Calculations on TlCu3Se2 (space group No. 12) (element: Cu, temperature: 600, vacancies: 0) with PET-MAD, by classical dynamics yield a universal-MLIP MD log₁₀(σ) for Cu ion conduction in the defect-free lattice at T = 600 K (value or upper bound) of -2.20 S/cm.